{"compound": "initially bare GaN(10-10), after adsorbing 1.0 HBr per nm²", "system": "0.99 nm² cell", "method": "r2SCAN+rVV10", "remark": "from a provisional projection", "mean ICOHP per H–N bond, added H with 1 N neighbours [eV]": -8.62, "ICOBI-derived mean bond order of H–N bonds formed by added H having 1 N in the first coordination shell": 0.86}
{"compound": "a rearranged form of α-cristobalite SiO2(101) with NH2, after adsorbing 2.5 HF per nm²", "system": "1.63 nm² cell", "method": "r2SCAN+rVV10", "remark": "from a provisional projection; the surface is metastable, as it has a lower form", "mean ICOHP per H–N bond, added H with 1 N neighbours [eV]": -8.98, "ICOBI-derived mean bond order of H–N bonds formed by added H having 1 N in the first coordination shell": 0.89}